First-principles data

Ba2 O6 Rh1 Ta1 (Fm-3m, #225) was studied in r2SCAN meta-GGA, where its density equals 8.18 g/cm³ and its cohesive energy equals 6.19 eV/atom.

Al12 O33 W5 (C2/m, #12) was studied in r2SCAN meta-GGA, where its density equals 6.01 g/cm³, its energy above competing phases equals 56 meV/atom and its cohesive energy equals 6.38 eV/atom.

O5 Pt1 S1 (P-1, #2) was studied in r2SCAN+rVV10, where its density equals 6.62 g/cm³ and its cohesive energy equals 4.28 eV/atom.

Hg1 Li1 Na1 O2 (P4/nmm, #129) was studied in r2SCAN meta-GGA, where its density equals 5.96 g/cm³, its energy above competing phases equals 2 meV/atom and its cohesive energy equals 3.10 eV/atom.